Computed values

hexagonal Ag1 Cu2 Hf3 Zn3 (space group P-62m, hexagonal) | optB88-vdW (remark: doubtful: it includes the strain energy of another functional's geometry) | heat of formation -0.16 eV/atom